compound & symmetry & system & method & result \\
\hline
CoNi$_4$ & Immm & at the lattice parameters of RuNi$_4$ & PBEsol+DMFT & maximum dynamically screened moment of a d shell in the paramagnetic state 1.409 Bohr magnetons; maximum equal-time d-shell moment 1.812 Bohr magnetons; effective mass enhancement 2.927 \\
VPbO$_2$ & R$\bar{3}$m & - & PBEsol+DMFT & maximum dynamically screened moment of a d shell in the paramagnetic state 1.944 Bohr magnetons; maximum equal-time d-shell moment 2.156 Bohr magnetons \\
VTe3 & Cmcm & at 2 GPa & PBEsol+DMFT & maximum dynamically screened moment of a d shell in the paramagnetic state 0.260 Bohr magnetons; maximum equal-time d-shell moment 1.935 Bohr magnetons; effective mass enhancement 1.206 \\
Ir2PtNi & Cmcm & - & PBEsol+DMFT & maximum dynamically screened moment of a d shell in the paramagnetic state 0.160 Bohr magnetons; maximum equal-time d-shell moment 1.069 Bohr magnetons; effective mass enhancement 1.173 \\
Li$_2$MnSiSe$_4$ & I$\bar{4}$2m & biaxially strained by +0.75% in the (001) plane & PBEsol+DMFT & maximum dynamically screened moment of a d shell in the paramagnetic state 4.833 Bohr magnetons; maximum equal-time d-shell moment 4.851 Bohr magnetons \\
Rh$_5$Co & P$\bar{3}$m1 & biaxially strained by -0.5% in the (0001) plane & PBEsol+DMFT & maximum dynamically screened moment of a d shell in the paramagnetic state 0.923 Bohr magnetons; maximum equal-time d-shell moment 1.733 Bohr magnetons; effective mass enhancement 1.601 \\
Mn2Co3Pt4Ni3 & P2/m & - & PBEsol+DMFT & maximum dynamically screened moment of a d shell in the paramagnetic state 3.624 Bohr magnetons; maximum equal-time d-shell moment 3.772 Bohr magnetons \\
Hf$_3$Zr$_6$Ti$_3$Fe$_2$Se$_4$ & P31m & - & PBEsol+DMFT & maximum dynamically screened moment of a d shell in the paramagnetic state 0.284 Bohr magnetons; maximum equal-time d-shell moment 1.782 Bohr magnetons; effective mass enhancement 1.168 \\
Co$_2$AgAl$_3$ & P3m1 & at the lattice parameters of Co$_2$CuAl$_3$ & PBEsol+DMFT & maximum dynamically screened moment of a d shell in the paramagnetic state 1.152 Bohr magnetons; maximum equal-time d-shell moment 1.713 Bohr magnetons; effective mass enhancement 2.602 \\
Ca$_3$PdGa$_3$Ge$_2$ & P$\bar{6}$2m & biaxially strained by +1% in the (0001) plane & PBEsol+DMFT & maximum dynamically screened moment of a d shell in the paramagnetic state 0.010 Bohr magnetons; maximum equal-time d-shell moment 0.690 Bohr magnetons; effective mass enhancement 1.002 \\
CuCo2Sn2 & Pmma & - & PBEsol+DMFT & maximum dynamically screened moment of a d shell in the paramagnetic state 0.267 Bohr magnetons; maximum equal-time d-shell moment 1.377 Bohr magnetons; effective mass enhancement 1.465 \\
TaNiSi2 & Cmcm & - & PBEsol+DMFT & maximum dynamically screened moment of a d shell in the paramagnetic state 0.008 Bohr magnetons; maximum equal-time d-shell moment 0.959 Bohr magnetons; effective mass enhancement 1.026 \\
CuWS$_2$Se$_2$ & P$\bar{3}$m1 & - & PBEsol+DMFT & maximum dynamically screened moment of a d shell in the paramagnetic state 0.070 Bohr magnetons; maximum equal-time d-shell moment 0.659 Bohr magnetons; effective mass enhancement 1.033 \\
Cu2CdO4 & I41/a & - & PBEsol+DMFT & maximum dynamically screened moment of a d shell in the paramagnetic state 0.017 Bohr magnetons; maximum equal-time d-shell moment 0.830 Bohr magnetons \\
Ti2Cl3Br3 & Amm2 & -1.5% biaxial strain in the (010) plane & PBEsol+DMFT & maximum dynamically screened moment of a d shell in the paramagnetic state 0.450 Bohr magnetons; maximum equal-time d-shell moment 1.416 Bohr magnetons; effective mass enhancement 1.503 \\
Hf$_8$Cr & I4/mmm & - & PBEsol+DMFT & maximum dynamically screened moment of a d shell in the paramagnetic state 0.728 Bohr magnetons; maximum equal-time d-shell moment 2.070 Bohr magnetons; effective mass enhancement 1.106 \\